With PBEsol, we obtain for antifluorite Na₂S [Fm3̄m] an enthalpy of formation of -1.1 eV per atom. As measured, it has a formation enthalpy of -372 kJ/mol, or -1.29 eV/atom (cubic, 298 K).
With LAK, we obtain for ordered Sn₀.₅Si₀.₅O₂ [C222₁] an enthalpy of formation of -2.3 eV per atom.
Calculations on AuAs [P3̄m1] with RPA@r²SCAN yield an enthalpy of formation of 0.1 eV per atom.
Calculations on CdVI₄ [C2/m] with rVV10 yield an enthalpy of formation of -0.9 eV per atom.
With r2SCAN, we obtain for Ag4TiTe2S2 [C2] an enthalpy of formation of -0.5 eV per atom.
Calculations on Y2In3Al3 [Pmmm] with PBEsol yield an enthalpy of formation of -0.4 eV per atom.
With vdW-DF3-opt2, we obtain for ordered Rb₀.₅K₀.₅CaSb [P4mm] (remark: doubtful: it includes the strain energy of another functional's geometry) an enthalpy of formation of -0.8 eV per atom.
Calculations on Y₂O₃ [P6₃/mmc] with r2SCAN yield an enthalpy of formation of -3.8 eV per atom. In the lab, Y2O3 (cubic, Ia-3) shows a formation enthalpy of -1905 kJ/mol (298 K).